Relaxed structures from a DFT study of P on As's site at the As core of the 30° Shockley partial in GaAs (F-43m)

They can include metastable forms and reference structures, such as a clean host or a free molecule. Learned potentials proposed many of the starting structures, and made any amorphous part.

The defect in the dipole's cell (As287Ga288P), relaxed in r2SCAN:
576
Lattice="21.4436 -19.6645 0.9696 20.3312 19.6645 -0.8532 0 0 16.0337" pbc="T T T"
As 12.49 9.402 -0.358
Ga 28.732 10.244 -0.287
As 17.189 6.124 -0.184
As 24.152 6.126 -0.153
Ga 19.508 6.935 -0.152
Ga 26.458 6.946 -0.205
As 19.484 9.391 -0.164
As 26.432 9.398 -0.21
Ga 14.823 10.209 -0.232
Ga 21.8 10.205 -0.158
As 14.849 12.672 -0.204
Ga 17.249 3.669 -0.12
Ga 24.217 3.673 -0.098
As 21.804 12.661 -0.122
Ga 17.18 13.482 -0.133
Ga 24.116 13.479 -0.149
As 24.143 15.932 -0.068
Ga 15.195 0.392 0.037
As 17.242 15.94 -0.043
Ga 19.571 16.773 -0.02
As 12.949 -0.483 0.119
Ga 26.858 -2.86 0.238
Ga 12.92 -2.953 0.275
As 29.294 -6.937 0.406
As 31.641 -3.586 0.398
Ga 10.733 -6.226 0.453
Ga 31.622 -6.069 0.498
P 10.746 -3.888 0.459
As 8.405 -6.987 0.596
Ga 6.112 -2.899 0.736
Ga 33.996 -2.809 0.864
As 6.153 -0.435 0.934
Ga 3.914 0.431 0.992
As 41.191 -0.426 1.109
Ga 38.91 0.415 1.172
As 4.225 2.877 1.224
As 34.162 -0.367 1.289
Ga 6.601 3.656 1.315
As 6.643 6.124 1.394
Ga 34.487 3.751 1.511
As 34.525 6.192 1.541
Ga 8.986 6.921 1.569
Ga 11.326 10.25 1.62
As 11.427 2.794 1.694
As 32.188 2.995 1.68
As 13.686 6.122 1.723
Ga 29.907 7 1.672
As 29.892 9.436 1.691
As 9.587 -0.647 1.815
Ga 13.739 3.661 1.8
As 27.62 6.136 1.791
Ga 16.011 6.939 1.805
As 15.996 9.398 1.785
As 22.961 9.391 1.841
Ga 18.32 10.209 1.837
Ga 25.272 10.209 1.802
As 25.268 12.658 1.836
As 18.435 2.855 1.906
As 25.378 2.856 1.911
Ga 20.743 3.67 1.917
Ga 27.676 3.68 1.852
As 20.679 6.124 1.86
Ga 22.99 6.938 1.851
As 18.334 12.666 1.874
Ga 20.653 13.483 1.892
As 23.215 -0.421 2.049
As 30.04 -0.409 1.956
Ga 18.596 0.404 2.047
Ga 25.515 0.402 2.011
As 20.7 15.94 1.978
Ga 23.015 16.773 1.956
As 16.316 -0.424 2.071
Ga 11.779 0.373 2.072
As 18.724 -16.787 2.216
Ga 21.038 -15.957 2.184
As 21.04 -3.687 2.188
Ga 16.404 -2.876 2.19
Ga 23.352 -2.874 2.192
As 21.107 -13.502 2.261
Ga 16.498 -12.668 2.316
Ga 23.43 -12.687 2.275
As 16.502 -10.219 2.336
As 23.451 -10.229 2.298
Ga 18.812 -9.407 2.294
Ga 25.779 -9.421 2.349
As 18.789 -6.954 2.272
As 25.768 -6.961 2.314
Ga 14.165 -6.168 2.334
Ga 21.101 -6.141 2.258
As 14.117 -3.721 2.269
As 28.049 -3.68 2.287
Ga 30.37 -2.822 2.324
Ga 11.882 -9.454 2.439
As 11.877 -7.023 2.441
Ga 28.093 -6.138 2.384
Ga 9.614 -3.053 2.373
Ga 32.166 0.655 2.385
As 30.448 -10.264 2.49
As 32.79 -6.936 2.538
Ga 7.241 -6.185 2.618
As 7.275 -3.748 2.679
Ga 35.13 -6.153 2.759
As 35.186 -3.693 2.849
Ga 37.54 -2.892 2.94
Ga 7.496 0.345 2.89
As 2.787 -0.427 2.974
Ga 0.517 0.422 3.04
As 37.781 -0.438 3.162
Ga 35.498 0.368 3.263
As 7.816 2.787 3.304
As 35.613 2.856 3.468
Ga 10.188 3.571 3.638
As 10.166 6.063 3.599
Ga 33.376 7.003 3.565
Ga 31.083 3.852 3.694
As 31.049 6.266 3.682
Ga 12.49 6.927 3.701
As 12.492 9.404 3.65
Ga 28.735 10.233 3.716
As 14.939 2.851 3.841
As 28.839 2.863 3.845
As 17.192 6.128 3.824
Ga 26.461 6.951 3.801
As 19.488 9.394 3.843
As 26.431 9.401 3.796
Ga 14.823 10.217 3.777
Ga 21.804 10.21 3.849
As 14.843 12.681 3.808
As 21.912 2.852 3.934
Ga 17.252 3.673 3.889
Ga 24.214 3.67 3.91
As 24.156 6.125 3.854
Ga 19.51 6.939 3.856
As 21.813 12.666 3.883
Ga 17.175 13.486 3.882
Ga 24.126 13.489 3.853
As 24.175 15.941 3.924
Ga 15.126 0.402 4.042
Ga 22.05 0.399 4.044
Ga 28.91 0.382 3.981
As 17.232 15.944 3.979
Ga 19.56 16.774 3.997
As 12.856 -0.44 4.124
As 19.755 -0.417 4.064
As 26.625 -0.422 4.058
As 22.181 -16.784 4.183
Ga 17.574 -15.962 4.237
Ga 24.52 -15.959 4.201
As 17.563 -3.688 4.207
As 24.528 -3.693 4.222
Ga 19.866 -2.87 4.179
As 17.64 -13.504 4.307
As 24.589 -13.502 4.282
Ga 19.951 -12.685 4.273
As 19.967 -10.227 4.298
Ga 22.285 -9.414 4.298
As 15.324 -6.961 4.337
As 22.266 -6.958 4.274
Ga 17.626 -6.14 4.276
Ga 24.587 -6.148 4.301
Ga 12.951 -2.897 4.261
Ga 26.847 -2.868 4.256
Ga 26.931 -12.708 4.36
As 13.042 -10.225 4.436
As 26.955 -10.239 4.366
Ga 15.346 -9.407 4.351
As 29.297 -6.938 4.413
Ga 10.714 -6.204 4.442
As 10.69 -3.777 4.428
As 31.656 -3.585 4.403
Ga 29.287 -9.414 4.469
Ga 31.627 -6.07 4.504
As 8.397 -6.992 4.598
Ga 6.154 -2.869 4.717
Ga 34.035 -2.848 4.859
As 6.281 -0.421 4.896
Ga 32.248 0.651 4.869
Ga 4.004 0.41 4.956
As 41.148 -0.425 5.147
Ga 38.859 0.414 5.221
As 4.247 2.863 5.22
As 34.37 -0.434 5.289
Ga 6.628 3.618 5.312
As 6.657 6.099 5.393
Ga 34.507 3.758 5.489
As 34.533 6.198 5.548
As 32.225 2.977 5.644
Ga 8.993 6.914 5.569
Ga 11.326 10.25 5.628
As 9.431 -0.579 5.697
As 11.418 2.787 5.711
As 13.684 6.122 5.731
Ga 29.902 7.015 5.713
As 29.889 9.451 5.714
Ga 13.726 3.659 5.809
Ga 27.668 3.687 5.831
As 27.616 6.143 5.8
Ga 16.009 6.939 5.812
As 15.998 9.399 5.791
As 22.961 9.392 5.849
Ga 18.323 10.208 5.844
Ga 25.271 10.211 5.81
As 25.268 12.661 5.842
As 18.432 2.857 5.916
As 25.372 2.857 5.921
Ga 20.742 3.67 5.927
As 20.679 6.124 5.868
Ga 22.991 6.939 5.857
As 18.342 12.666 5.88
Ga 20.662 13.486 5.896
As 30.237 -0.352 5.951
Ga 18.577 0.406 6.049
Ga 25.478 0.402 6.048
As 20.72 15.943 5.979
Ga 23.04 16.778 5.95
As 16.286 -0.416 6.068
As 23.188 -0.423 6.075
Ga 11.609 0.34 6.098
As 18.714 -16.788 6.23
Ga 21.033 -15.959 6.197
As 21.032 -3.687 6.201
Ga 16.394 -2.868 6.203
Ga 23.344 -2.875 6.204
As 21.105 -13.502 6.272
Ga 16.503 -12.663 6.324
Ga 23.43 -12.685 6.285
As 16.502 -10.214 6.349
As 23.454 -10.226 6.306
Ga 18.811 -9.403 6.305
As 18.785 -6.95 6.286
As 25.777 -6.954 6.32
Ga 14.153 -6.143 6.34
Ga 21.097 -6.141 6.271
As 14.103 -3.694 6.278
As 28.073 -3.661 6.291
Ga 30.399 -2.786 6.323
Ga 25.784 -9.416 6.354
As 11.86 -6.988 6.444
Ga 28.105 -6.125 6.389
Ga 9.534 -2.87 6.441
As 30.451 -10.268 6.496
Ga 11.875 -9.425 6.452
As 32.787 -6.936 6.549
Ga 7.24 -6.173 6.621
As 7.253 -3.739 6.694
Ga 35.126 -6.152 6.779
As 35.172 -3.691 6.884
As 2.848 -0.422 6.948
Ga 37.522 -2.88 6.962
Ga 7.612 0.335 6.998
Ga 0.566 0.419 7.028
As 37.698 -0.419 7.216
Ga 35.402 0.445 7.347
As 7.809 2.801 7.34
As 35.597 2.904 7.487
Ga 10.173 3.588 7.638
As 10.167 6.075 7.609
Ga 33.371 7 7.572
Ga 31.084 3.734 7.681
As 31.068 6.186 7.68
Ga 12.491 6.932 7.708
As 12.495 9.408 7.659
Ga 28.725 10.253 7.725
As 28.812 2.887 7.843
As 17.189 6.129 7.832
Ga 26.457 6.948 7.811
As 26.428 9.401 7.805
Ga 14.827 10.214 7.784
As 14.854 12.676 7.814
Ga 28.996 0.441 7.915
As 14.929 2.853 7.85
As 21.909 2.852 7.945
Ga 17.243 3.673 7.898
Ga 24.215 3.673 7.92
As 24.15 6.127 7.864
Ga 19.508 6.938 7.865
As 19.487 9.395 7.852
Ga 21.804 10.21 7.857
As 21.812 12.667 7.893
Ga 17.185 13.485 7.885
Ga 24.125 13.491 7.86
As 24.166 15.945 7.94
As 26.696 -0.41 8.034
Ga 15.098 0.402 8.046
As 17.252 15.943 7.975
Ga 19.584 16.774 8.001
As 12.82 -0.425 8.126
As 19.721 -0.417 8.08
Ga 22.021 0.398 8.063
As 22.195 -16.785 8.185
Ga 24.534 -15.964 8.195
As 17.551 -3.682 8.222
As 24.538 -3.687 8.226
Ga 19.856 -2.87 8.192
Ga 17.577 -15.958 8.252
As 17.64 -13.5 8.316
As 24.596 -13.506 8.284
Ga 19.953 -12.683 8.283
As 19.97 -10.226 8.305
Ga 22.288 -9.412 8.306
As 15.306 -6.951 8.345
As 22.272 -6.955 8.28
Ga 17.613 -6.135 8.287
Ga 24.594 -6.144 8.306
Ga 12.926 -2.874 8.274
Ga 26.858 -2.86 8.256
Ga 26.938 -12.712 8.352
As 13.028 -10.217 8.449
As 26.957 -10.242 8.367
Ga 15.335 -9.402 8.36
As 29.295 -6.94 8.422
Ga 10.699 -6.163 8.45
As 10.659 -3.736 8.445
As 31.641 -3.587 8.414
Ga 29.288 -9.417 8.473
Ga 31.622 -6.071 8.515
As 8.391 -6.977 8.605
Ga 6.142 -2.87 8.731
Ga 33.996 -2.81 8.882
As 6.274 -0.416 8.927
Ga 3.999 0.415 8.973
As 41.206 -0.426 9.138
Ga 38.922 0.413 9.195
As 4.241 2.871 9.23
As 34.161 -0.368 9.308
Ga 6.612 3.657 9.31
As 6.65 6.126 9.402
Ga 34.488 3.752 9.528
As 34.526 6.194 9.558
Ga 8.992 6.922 9.577
Ga 11.328 10.251 9.637
As 11.409 2.798 9.716
As 32.189 2.996 9.696
As 13.683 6.125 9.741
Ga 29.907 7.01 9.688
As 29.887 9.45 9.706
As 9.424 -0.562 9.824
Ga 13.718 3.661 9.818
As 27.62 6.141 9.807
Ga 16.008 6.939 9.822
As 15.998 9.399 9.802
Ga 25.268 10.209 9.818
As 18.421 2.854 9.925
As 25.38 2.857 9.928
Ga 20.735 3.666 9.936
Ga 27.678 3.684 9.868
As 20.674 6.121 9.877
Ga 22.986 6.936 9.869
As 22.959 9.39 9.858
Ga 18.322 10.211 9.854
As 18.341 12.67 9.891
As 25.264 12.659 9.851
Ga 20.663 13.489 9.907
As 30.042 -0.408 9.972
Ga 25.517 0.403 10.026
As 20.722 15.946 9.997
Ga 23.046 16.78 9.972
As 16.232 -0.413 10.095
As 23.217 -0.421 10.063
Ga 11.604 0.357 10.116
Ga 18.539 0.402 10.068
As 18.73 -16.789 10.233
Ga 21.046 -15.96 10.201
As 21.037 -3.686 10.205
Ga 16.376 -2.864 10.217
Ga 23.351 -2.875 10.209
As 21.112 -13.504 10.277
Ga 16.499 -12.666 10.332
Ga 23.435 -12.689 10.289
As 23.455 -10.231 10.313
Ga 18.812 -9.405 10.31
As 18.788 -6.952 10.287
As 25.77 -6.962 10.327
Ga 21.1 -6.141 10.275
As 14.078 -3.684 10.292
As 28.051 -3.681 10.302
Ga 30.371 -2.822 10.34
As 16.502 -10.216 10.351
Ga 25.782 -9.422 10.358
Ga 14.139 -6.134 10.353
Ga 28.095 -6.139 10.398
Ga 32.167 0.656 10.401
As 30.452 -10.262 10.505
Ga 11.863 -9.396 10.464
As 11.833 -6.947 10.467
Ga 9.521 -2.862 10.478
As 32.792 -6.935 10.555
Ga 7.236 -6.181 10.633
As 7.251 -3.748 10.703
Ga 35.133 -6.152 10.776
As 35.189 -3.693 10.865
Ga 37.544 -2.893 10.957
As 2.863 -0.418 10.983
Ga 7.569 0.391 10.987
Ga 0.572 0.416 11.054
As 37.782 -0.439 11.179
Ga 35.501 0.366 11.277
As 7.779 2.838 11.341
As 35.617 2.854 11.482
Ga 10.154 3.587 11.636
As 10.162 6.075 11.621
Ga 33.373 7.012 11.575
Ga 31.084 3.854 11.709
As 31.048 6.269 11.696
Ga 12.488 6.928 11.719
As 12.493 9.405 11.669
Ga 28.734 10.234 11.734
As 17.183 6.121 11.842
Ga 26.461 6.952 11.817
As 26.429 9.403 11.813
Ga 14.823 10.217 11.794
As 14.846 12.682 11.825
As 14.916 2.846 11.861
As 21.911 2.851 11.949
As 28.84 2.864 11.86
Ga 17.238 3.664 11.91
Ga 24.214 3.67 11.926
As 24.155 6.125 11.87
Ga 19.504 6.934 11.875
As 19.485 9.392 11.86
Ga 21.803 10.209 11.866
As 21.814 12.666 11.902
Ga 17.178 13.486 11.898
Ga 24.129 13.489 11.873
Ga 28.914 0.382 11.996
As 17.237 15.945 11.994
As 24.181 15.946 11.958
Ga 19.568 16.775 12.011
As 19.747 -0.419 12.064
As 26.629 -0.422 12.072
Ga 15.038 0.396 12.093
Ga 22.046 0.398 12.052
As 22.193 -16.785 12.198
Ga 24.53 -15.963 12.207
As 17.555 -3.687 12.221
As 24.532 -3.695 12.235
Ga 19.861 -2.872 12.195
As 12.725 -0.435 12.195
Ga 17.578 -15.964 12.252
As 17.643 -13.505 12.32
As 24.594 -13.504 12.295
Ga 19.955 -12.686 12.287
As 19.97 -10.229 12.31
Ga 22.288 -9.415 12.312
As 15.318 -6.956 12.339
As 22.269 -6.959 12.288
Ga 24.59 -6.151 12.315
Ga 17.622 -6.139 12.288
Ga 12.919 -2.879 12.307
Ga 26.849 -2.868 12.271
Ga 26.93 -12.697 12.362
As 13.035 -10.213 12.441
As 26.955 -10.231 12.378
Ga 15.343 -9.403 12.362
As 29.299 -6.936 12.429
As 31.657 -3.585 12.419
Ga 29.289 -9.412 12.483
Ga 10.673 -6.129 12.494
Ga 31.628 -6.069 12.521
As 10.623 -3.671 12.523
As 8.384 -6.988 12.62
Ga 6.173 -2.903 12.754
Ga 34.035 -2.847 12.874
As 6.341 -0.441 12.935
Ga 32.248 0.652 12.885
Ga 4.052 0.417 12.996
As 41.163 -0.424 13.151
Ga 38.872 0.414 13.228
As 4.245 2.876 13.242
As 34.369 -0.433 13.302
Ga 6.599 3.685 13.323
As 6.645 6.144 13.412
Ga 34.508 3.756 13.499
As 34.534 6.195 13.553
Ga 8.99 6.927 13.587
Ga 11.327 10.253 13.646
As 11.374 2.775 13.735
As 32.225 2.977 13.659
Ga 29.902 7.012 13.729
As 29.888 9.447 13.73
Ga 13.708 3.636 13.831
Ga 27.669 3.686 13.847
As 13.671 6.105 13.752
As 27.615 6.142 13.816
Ga 16 6.928 13.831
As 15.992 9.39 13.808
Ga 25.268 10.201 13.83
As 18.432 2.852 13.93
As 25.373 2.856 13.936
Ga 20.742 3.667 13.943
As 20.677 6.121 13.884
Ga 22.989 6.935 13.874
As 22.958 9.388 13.866
Ga 18.318 10.203 13.862
As 18.339 12.661 13.897
As 25.257 12.65 13.867
Ga 20.659 13.483 13.914
As 30.238 -0.352 13.969
As 20.714 15.941 13.997
Ga 23.032 16.777 13.976
As 16.299 -0.426 14.064
As 23.192 -0.425 14.081
Ga 18.587 0.401 14.051
Ga 25.481 0.401 14.06
As 18.719 -16.787 14.245
Ga 21.038 -15.959 14.21
As 21.037 -3.689 14.211
Ga 16.392 -2.877 14.222
Ga 23.349 -2.877 14.217
As 21.107 -13.503 14.286
Ga 16.505 -12.665 14.335
Ga 23.432 -12.685 14.298
As 23.455 -10.226 14.322
Ga 18.814 -9.406 14.317
As 18.788 -6.954 14.294
As 25.778 -6.953 14.336
Ga 14.158 -6.16 14.35
Ga 21.1 -6.143 14.283
As 14.098 -3.713 14.294
As 28.074 -3.661 14.308
Ga 30.399 -2.786 14.339
Ga 11.609 0.362 14.266
As 16.504 -10.217 14.356
Ga 25.784 -9.415 14.37
As 11.859 -6.99 14.449
Ga 28.106 -6.125 14.406
As 30.45 -10.259 14.515
Ga 11.873 -9.429 14.46
As 32.788 -6.934 14.566
Ga 7.23 -6.206 14.652
As 7.24 -3.771 14.748
Ga 9.557 -3.028 14.674
Ga 35.127 -6.151 14.795
As 35.172 -3.69 14.899
Ga 37.521 -2.88 14.974
As 2.846 -0.42 14.966
Ga 0.567 0.42 15.035
Ga 7.343 0.407 15.03
As 37.698 -0.418 15.222
As 9.523 -0.634 15.3
As 7.758 2.836 15.342
Ga 35.402 0.447 15.359
As 35.595 2.905 15.501
As 10.153 6.073 15.631
Ga 33.375 6.985 15.579
Ga 10.151 3.587 15.664
Ga 31.083 3.73 15.696
As 31.068 6.18 15.696
Ga 12.484 6.925 15.728
Ga 28.994 0.44 15.932
As 14.937 2.837 15.866
As 28.81 2.885 15.859
As 21.913 2.851 15.96
As 19.74 -0.42 16.081
As 26.694 -0.411 16.05
Ga 22.034 0.397 16.071
As 22.19 -16.784 16.204
Ga 24.525 -15.959 16.218
As 17.566 -3.694 16.228
As 24.538 -3.687 16.243
Ga 19.867 -2.872 16.203
Ga 17.576 -15.957 16.266
As 17.639 -13.5 16.331
As 24.591 -13.502 16.303
Ga 19.952 -12.683 16.297
As 19.97 -10.226 16.32
Ga 22.288 -9.413 16.322
As 22.272 -6.956 16.296
Ga 17.622 -6.146 16.298
Ga 24.594 -6.145 16.324
Ga 26.928 -12.7 16.38
As 13.037 -10.237 16.447
As 26.954 -10.234 16.391
Ga 15.342 -9.416 16.371
As 15.318 -6.968 16.352
Ga 29.286 -9.413 16.493
